Simulation summary

At the r2SCAN+rVV10 level, cubic NTaTi3 (No. 221) shows a net spin moment of 0.0 μ_B/atom.
According to r2SCAN meta-GGA, orthorhombic SnTa (No. 71) has a net spin moment of 0.0 μ_B/atom.
According to r2SCAN meta-GGA, orthorhombic Ga4Hf5 (No. 62) (remark: the magnetic order is undecided) has a net spin moment of 0.1 μ_B/atom.
At the r2SCAN meta-GGA level, orthorhombic ErSi (No. 62) (remark: 4f moments left out) shows a net spin moment of 0.0 μ_B/atom.
At the r2SCAN meta-GGA level, cubic InLiMg6O8 (No. 225) shows a net spin moment of 0.0 μ_B/atom.
At the r2SCAN meta-GGA level, monoclinic CoNb4O32Sr23 (No. 8) (remark: the magnetic order is undecided) shows a net spin moment of 0.0 μ_B/atom.
According to optB86b-vdW, rhombohedral Sb2Se2Te (No. 160) has a net spin moment of 0.0 μ_B/atom.
At the r2SCAN meta-GGA level, monoclinic Ge3In2MgTe2 (No. 5) shows a net spin moment of 0.0 μ_B/atom.